compound & space group & method & calculated electronic band gap [eV] \\
\hline
Li2MgCdN2 & R3m & HSE06 & 1.5 \\